non-crystalline SiO₂ with 4.1 surface OH groups per square nanometer, reaction O-H* + Ru(tmm)(CO)3 → O-Ru(CO)3(tmm·H)* (Ru(tmm)(CO)3 = tricarbonyl(trimethylenemethane)ruthenium) at a full inhibitor layer of trimethoxy(phenyl)silane (bound by SiPh(OMe)3 + H* → SiC8H11O2* + CH4O; 2.1 per nm²), less one molecule per cell,, cell footprint 1.45 nm², gas pressure set to 10 Pa by transition-state theory on rev-vdW-DF2//r²SCAN+rVV10 (remark: not checked against measurements; from a constrained structure, not a true saddle; one patch of a glass that a learned potential made; the product can fall back, so it assumes a further step that takes 1 s; the reference layer relaxed to a lower form; the slab has a lower form; with estimated vibrations) → log10 of the net rate per site in s⁻¹ at 150 °C, for this reaction in the absence of competing ones -12.6, log10 of the net rate per site in s⁻¹ at 250 °C, for this reaction in the absence of competing ones -11.3, log10 of the net rate per site in s⁻¹ at 350 °C, for this reaction in the absence of competing ones -11.7